Computed values

(101)-oriented alpha-cristobalite SiO2 with 4.9 Q3 Si-OH surface sites per nm², band of the Si-O stretch of OH bonded to Si and Zn (one mode per cell) at the reacting site after the step Zn-O-H* + Hf(NMe2)4 → Zn-O-Hf(NMe2)3* + HNMe2 (earlier: ZnMe2 binds at O-H and loses Me as CH4, then H2O replaces the grafted group's Me with OH, releasing CH4), slab model with a cell area of 1.6 nm² by PBEsol (remark: not checked against measurements; the product may have lower forms) → IR intensity per cell with the field normal to the surface 67 km/mol
HfSiO4 (I41/amd), P on Si's site next to a vacancy of Hf, charge 0, spin 1/2, about C1 symmetry, nucleus: Hf with 8 O at 1.97 to 2.36 Å, 2.36 Å from the atom with the most spin by PBEsol on HSE06 geometries (remark: this charge is never the stable one; the isotropic part lacks core polarization) → A_iso(¹⁷⁷Hf) -10.5 MHz, dipolar ¹⁷⁷Hf hyperfine coupling constant T (A∥ = a_iso + 2T) -0.47 MHz
the reaction HN(CH3)2* → N(CH3)2* + H* on Al-terminated γ-TiAl(110) precovered with 8.8 C per nm², 1.37 nm² cell by optB88-vdW//rev-vdW-DF2 (remark: the same calculation in rev-vdW-DF2 missed its lab check on clean surfaces' barriers; the layer has a lower arrangement that the search missed; the surface itself rearranges; counts from the reactant's rearranged layer; may include a further rebuilding of the surface; the layer is metastable) → coverage-induced shift of the transition-state energy from its clean-surface value, both relative to the gas phase -1.20 eV
an O vacancy near the interface of amorphous ZrO2 on amorphous Al2O3, 0.1 Å into the amorphous Al2O3 from interface 1, at a site bonded to 2 Al + 1 Zr by HSE06 (remark: one site in one model; shallow levels aren't counted; includes a wider rearrangement of the stack; a lower structure may be missing) → energetically favored charge state with the Fermi level at the top of the valence band of amorphous ZrO2 2 e, equilibrium charge state at EF = EC in a-ZrO2 -1 e